[r2SCAN] rutile platinum dioxide: mean Bader basin volume (Pt) = 12.3 Å³, mean Bader basin volume (O) = 10.2 Å³